La2O2Te [I4/mmm, No. 139], (001)-plane biaxial strain: +2%
functional: HSE
theoretical E_g (direct): 3.059 eV

ZnGeCl6, 2D sheet, in the ZnGeBr6 lattice
functional: GLLB-SC
theoretical E_g (direct): 4.280 eV

cristobalite-type BPO4 [I-4], +1% uniaxial strain along [100]
functional: HSE06@PBE
theoretical E_g (direct): 9.714 eV

Y2GeSiO7 [Cm, No. 8], -1% uniaxial strain parallel to [001]
functional: GGA-PBE
theoretical E_g (direct): 4.399 eV

Hg2TeO3 [Pma2, No. 28], under 0.5 GPa
functional: HSE06@PBE
remark: doubtful: the step to a band edge, which was taken from another method's bands, may not hold here
theoretical E_g (direct): 2.912 eV

HfSiC2 [P3m1, No. 156], ε = +2% along [0001], all other strain components zero
functional: HSE06@PBE
theoretical E_g (direct): 1.936 eV

GeSiO4 [P2, No. 3]
functional: HSE03
theoretical E_g (direct): 5.820 eV

GeSi5C6 [P3m1, No. 156], -1.5% uniaxial strain parallel to [11-20]
functional: GGA-PBE
theoretical E_g (direct): 3.198 eV